Calculated properties

bare Ru(0001), surface Ru atom (bonded to 9 Ru, and to N and Hf of the adsorbate; 0.2 Å above the adsorbate-free surface's top heavy atom; one of 2 alike) beside intact adsorbed Hf(NEtMe)4, coverage 0.63 per nm² by r²SCAN on r²SCAN+rVV10 geometries → ground-state Bader charge of Ru -0.06 e, atoms-in-molecules (AIM) charge on Ru with the core vacancy present and its charge counted -0.31 e